Computed values

HgCd4S4Se (Cm, monoclinic), (010) facet, slab thickness = 6.2 Å by HSE06 -> EA 3.90 eV
B20 RuGe (P213), Co substituting for Ru, 1 in 16 by PBEsol -> substitution energy 0.29 eV
scheelite-type calcium molybdate, lutetium-on-calcium substitution (Lu_Ca), on 1 of 8 sublattice sites by r2SCAN+D3(BJ) -> net spin magnetisation per cell 1 μB, maximum site-projected spin moment 0.228 μB
Pt2PdSe6 (P-31m), sheet, 1 layer by HSE06+D3(BJ) -> EA 4.44 eV
ZnCa4Ba (P4/mmm, tetragonal), (110) facet, slab thickness = 10.8 Å by MGGAC -> vacuum work function 2.60 eV
MgCaP2Se6 (R3, rhombohedral) by vdW-DF-cx -> orientationally averaged effective hole mass (harmonic average) 1.159 m_e
SnGe2 (Cmcm, orthorhombic), (001) facet, 6.9 Å film with H-terminated surfaces by r2SCAN -> vacuum work function 4.12 eV
PdTa2 (Fmmm, orthorhombic), (001) facet, slab thickness = 12.8 Å by r2SCAN -> vacuum work function 4.93 eV
BaCoF6 (R-3m) by r2SCAN+rVV10 -> total magnetic moment per atom 0.62 μB per atom
calcium hexafluorotitanate (Fm-3m, cubic), (001) facet, slab thickness = 8.2 Å by r2SCAN -> EA 4.65 eV
MoAl (Fd-3m), (110) surface, 4.4 Å film by r2SCAN+D3(BJ)-ATM -> electronic density of states near the Fermi level (within about 0.2 eV) 1.071 states/eV per atom
GaPtLa2 (P21/m, monoclinic) by HSE06 (remark: doubtful: it includes the strain energy of another functional's geometry) -> E_f -0.94 eV/atom
Ni5LiCs4S8 (P1, triclinic), dopant pair: middle by HISS (remark: doubtful) -> computed widest DOS gap near the Fermi level E_F 1.874 eV
RuAsP (P2/m), neutral Ru-on-As antisite, 24-atom cell by HSE06 -> computed widest DOS gap near the Fermi level E_F 0.320 eV, computed energy separation between the highest filled and lowest empty states 0.320 eV, net spin magnetisation per cell 1 μB, maximum site-projected spin moment 1.019 μB; vs measured: undoped RuAsP (phase not stated): optical gap = 0.8 eV (298 K, approximate, sintered powder, diffuse reflectance)
Au6AgIn3 (P21/m) by PBEsol -> compression modulus 80 GPa
MnPtPd2 (P4/mmm), Co substituting for Mn, 1 in 8 by r2SCAN -> length of lattice vector a 3.895 Å, c-axis length 3.898 Å, ⟨d_NN⟩ (dopant site, 12-fold coordination) 2.733 Å, volume change per atom -0.539 %
AlTiLaGe2 (I-4m2, tetragonal) by HSEsol -> electronic density of states near the Fermi level (within about 0.4 eV) 0.502 states/eV per atom
zinc tungstate (P2/c, monoclinic), ruthenium-on-tungsten substitution (Ru_W), on 1 of 4 sublattice sites by r2SCAN -> net spin magnetisation per cell 2 μB
Sc2HfB6 (P6/mmm) by MACE-MPA-0 (machine-learned potential) -> softest optical mode frequency at q = 0 (negative if unstable) 188.7 1/cm
LaYAsSb (R3m), (11-20) surface, 8.6 Å film by r2SCAN+SOC -> EA 3.60 eV
Ta2W2Se5Te3 (P1), neutral Se vacancy (site 4 of 5), 24-atom cell by r2SCAN+rVV10 -> electronic density of states near the Fermi level (within about 0.4 eV) 0.333 states/eV per atom
AgZr4Hf (P4/mmm, tetragonal), (110) facet, slab thickness = 8.8 Å by LDA -> electronic density of states near the Fermi level (within about 0.2 eV) 1.500 states/eV per atom
Co5Ga6 (Immm) by HSE06 (remark: doubtful: it includes the strain energy of another functional's geometry) -> E_f -0.07 eV/atom
AlPd2Pt (I4/mcm, tetragonal), silver-on-platinum substitution (Ag_Pt), on 1 of 8 sublattice sites by r2SCAN -> electronic density of states near the Fermi level (within about 0.4 eV) 0.515 states/eV per atom